DFT results

* NaCd₂InS₄ (space group Cm): MACE-MPA-0 (machine-learned potential) Voigt–Reuss–Hill shear modulus 12.18 GPa, Hill Young's modulus EH 33.26 GPa, Poisson's ratio (Voigt–Reuss–Hill average) 0.365, longitudinal sound speed in the polycrystalline material 3.889 km s⁻¹, transverse sound velocity vt of the polycrystalline aggregate 1.794 km s⁻¹, Debye temperature from elastic constants 200.8 K
* Ti₃InN₂ (space group P6₃/mmc): HSE06 N(E) within ~0.4 eV of EF 0.420 states/eV per atom
* BiInSb₂Te₆ (space group P1), neutral Te vacancy (V_Te) (site 6 of 6), 30-atom supercell: TM calculated highest occupied to lowest unoccupied eigenvalue gap 0.158 eV
* Sn₂PtS₆ (space group C2/m): rVV10 (remark: doubtful) conduction-band effective mass 0.44 m_e
* Ba₂BiNbO₆ (space group C2/m), Zn dopant on a Bi site (Zn_Bi), 1 out of 4: PET-OMAD-S+D3(BJ) (machine-learned potential) energy of substitution -0.1 eV
* Hf2ZrN2 (space group R3m), neutral Hf vacancy (site 2 of 2), 35-atom cell, from the pure elements: OFR2 (remark: doubtful: it includes the strain energy of another functional's geometry) E_f 3.3 eV
* AgHg2InS4 (space group Cm), (010) surface, 8.2 Å film: PBEsol specific surface energy 0.3 J m⁻²
* SrNiCu₂ (101̄0) surface (space group R3̄m), t_film = 5.9 Å: r2SCAN+rVV10 WF 3.5 eV
* Y₄TaN₅ (space group I4): SCAN+rVV10 N(E) within ~0.4 eV of EF 0.224 states/eV per atom
* Hg3ZnTe4 (space group I-42m): HSE06 (remark: doubtful: it includes the strain energy of another functional's geometry) ΔEf -0.4 eV per atom
* Zr₂V₃Cr (space group R3̄m), Nb dopant on a vanadium site (Nb_V), 1 out of 12: HSE06 energy of substitution 0.1 eV
* InGaAl₂N₄ (space group I4̄2m), neutral In vacancy (V_In), 40-atom supercell: AM05 total magnetization of the cell 3 μB, largest local spin magnetic moment μ_spin 0.421 μB